Simulation summary

Crystal & Case & Functional & Remark & Mo 3d5/2 core-level binding energy relative to E$_F$ (calibrated against one experimental peak) [eV] & Mo 3d5/2 chemical shift referenced to the substrate's own Mo 3d5/2 line [eV] & Initial-state component of the Mo 3d5/2 binding energy shift with respect to the substrate line [eV] & Final-state term of ΔE$_B$(Mo 3d5/2) relative to the substrate peak [eV] \\
\hline
pristine Mo(110) & surface Mo atom (bonded to 10 Mo, and to C of the adsorbate; 0.1 Å above the adsorbate-free surface's top heavy atom) beside intact adsorbed CF3, coverage 0.89 per nm² & r2SCAN ΔSCF on r2SCAN+rVV10 geometries & its lab check passed, but had no case like this & 227.64 & -0.25 & -0.19 & -0.06 \\